With PBE, we obtain for CuAgCl₂ (#123) a calculated band gap of 0.00 eV.
With PET-OMat-S (machine-learned potential), we obtain for Hf₂GeSiO₈ (#6) a lowest optical phonon at the zone centre (negative if imaginary) of 89.88 cm⁻¹.
Calculations on SnSi₇C₄Ge₄ (#156) with PBEsol yield a volume of 15.3 Å³ per atom.
With r2SCAN, we obtain for a free-standing 2D crystal of ZrS₂ an electron affinity of 5.23 eV.